Simulation summary

[r²SCAN+rVV10] a free-standing (101) film of 8 cation layers cut from polar orthorhombic (Pca21) ZrO2, polar axis c, with 3 HCl taken up on each face per 37 Å² cell (remark: not checked against measurements; it may have no barrier to the lower form; only metastable): effective coordination number CN_eff for cation plane 1, starting from the surface with positive polarization charge = 6.2, effective coordination number CN_eff for cation plane 2, starting from the surface with positive polarization charge = 6.5, effective coordination number CN_eff for cation plane 3, starting from the surface with positive polarization charge = 6.3, effective coordination number CN_eff for cation plane 4, starting from the surface with positive polarization charge = 6.4, effective coordination number CN_eff for cation plane 5, starting from the surface with positive polarization charge = 6.6, effective coordination number CN_eff for cation plane 6, starting from the surface with positive polarization charge = 6.2